Computed values

* MgHf2C(11-20) surface (#166), 4.9 Å film: SevenNet-0 (machine-learned potential) surface energy 1.72 J/m²